First-principles data

an O vacancy near the interface of amorphous Al2O3 on ZnO(11-20), 0.5 Å into the amorphous Al2O3 from interface 1; TASK (remark: one site in one model; shallow levels aren't counted; a lower structure may be missing); q (E_VBM ≤ E_F ≤ E_CBM, ZnO): 2 e